Calculated properties

[DFT (r2SCAN)] Sc2Co3Ga (space group P63/mmc), (10-10) surface, 8.6 Å film: D(E) averaged from about 0.2 eV below to about 0.2 eV above EF = 0.623 states/eV per atom, near-EF spin polarization = -17.54 %, largest local spin magnetic moment μ_spin = 1.867 μ_B
[DFT (LDA)] InSbTe₄(010) slab (space group C2/m, #12), t_film = 6.5 Å: electron affinity = 4.9 eV
[PET-MAD-S 1.6+D3(BJ) (machine-learned potential)] Zn₃HgBe₂S₆ (space group C2, #5): formation energy from the elements = -1.0 eV atom⁻¹
[DFT (LDA)] NiMo₂(101) slab (space group I4/mcm, #140), t_film = 7.4 Å: D(E) averaged from about 0.2 eV below to about 0.2 eV above EF = 1.145 states/eV per atom
[r²SCAN+D3(BJ)] Zr4N4At3I (space group Fmm2) (remark: doubtful): hole eff. mass (directional harmonic avg.) = 0.339 m_0
[DFT (PBEsol)] YSi₂ (space group P6/mmm, #191): D(E) averaged from about 0.4 eV below to about 0.4 eV above EF = 0.523 states/eV per atom
[DFT (r2SCAN)] Sr3CaZr4N8 (space group C2/m): V/N = 14 Å^3/atom
[vdW-DF] YAlO3 (space group Pmc21) (remark: doubtful): hole eff. mass (directional harmonic avg.) = 1.020 m_0
[hybrid DFT (HSE06)] ScTi2PtN (space group I4/mcm): D(E) averaged from about 0.4 eV below to about 0.4 eV above EF = 0.293 states/eV per atom
[DFT (PBEsol)] Pd₄YP₂ (space group P4₂/mnm, #136), neutral point defect V_Y, 28 atoms per supercell, pure elements as reference: E_f = 4.3 eV
[hybrid DFT (HSE06)] NiCuSrF₆(100) slab (space group C2, #5), t_film = 10.8 Å: net magnetization = 0.3 Bohr magnetons per atom
[rMS-RPBEl] AlGa₅N₅As (space group P3, #143), neutral point defect V_N (site 3 of 3), 36 atoms/cell (remark: doubtful: the cell isn't fully relaxed): total spin moment ms of the cell = 0.926 μ_B, largest local spin magnetic moment μ_spin = 0.218 μ_B
[hybrid DFT (HSE06)] TiNb₃C₂Ge₂ (space group P3m1, #156) (remark: doubtful: it includes the strain energy of another functional's geometry): formation energy from the elements = -0.7 eV atom⁻¹
[SevenNet-0 (machine-learned potential)] MgCd4Zn3S8 (space group Pm), neutral Cd vacancy (site 4 of 4), 32-atom cell, from the pure elements: E_f = 3.4 eV
[DFT (r2SCAN)] Ba₄P₂S (space group I4₁/amd, #141), point defect N_P, 1 in every 8 substituted: computed maximum gap around the Fermi energy = 1.267 eV, computed HOMO-LUMO energy gap ΔEHL = 1.267 eV
[r²SCAN+D3(BJ)] NbSe₂Cl₂ (space group P1̄, #2), freestanding sheet, 2L: cleavage energy = 0.3 J m-2
[DFT (PBEsol)] SC16 GaAs (space group Pa3̄, #205), point defect Be_Ga, 1 in every 32 substituted: substitutional energy = 0.4 eV
[mBEEF] RbNaMg2Bi2 (space group P4mm), neutral Na vacancy, 24-atom cell (remark: doubtful): total spin moment ms of the cell = 0.330 μ_B, largest local spin magnetic moment μ_spin = 0.028 μ_B
[hybrid DFT (HSE06)] SrGaAlSe4 (space group P4/nbm), (101) surface, 7.2 Å film: electron affinity = 3.4 eV
[DFT (r2SCAN)] SnCu₂Sc₂(100) slab (space group P4/mbm, #127), t_film = 10.6 Å: average nearest-neighbour interatomic distance = 2.630 angstrom, height difference between the highest and lowest nuclei in the film = 9.184 angstrom, minimum atomic pair distance r_min = 2.471 angstrom
[BLYP+D3(BJ)] AlGa₃In₂Sb₆ (space group P4̄m2, #115), point defect Ge_Sb (site 1 of 3), 1 in every 12 substituted (remark: doubtful: it includes the strain energy of another functional's geometry): substitutional energy = 0.6 eV
[DFT (LDA)] BiIn₂Ti₅(100) slab (space group I4/mmm, #139), t_film = 10.4 Å: D(E) averaged from about 0.2 eV below to about 0.2 eV above EF = 1.129 states/eV per atom
[BEEF-vdW] SrPb4Se2S3 (space group Immm): V/N = 29 Å^3/atom
[r²SCAN+D3(BJ)] Bi2Te3-type In₂Te₃, freestanding sheet, 3L: average nearest-neighbour interatomic distance = 2.928 angstrom, vertical height h between the lowest and highest atoms = 26.41 angstrom, mean interlayer spacing ⟨d⟩ = 9.754 angstrom